Simulation summary

crystal, system, method, ground-state QTAIM charge of Mo [e], "QTAIM charge of Mo in the presence of the core hole, including the hole's charge [e]"
bare (110)-oriented molybdenum surface, "surface Mo atom (bonded to 10 Mo, and to 2 C and N of the adsorbate; level with the adsorbate-free surface's top heavy atom) beside intact adsorbed imidazole, coverage 0.89 × 10¹⁴ cm⁻²", r2SCAN on r2SCAN+rVV10 geometries, 0.38, -0.08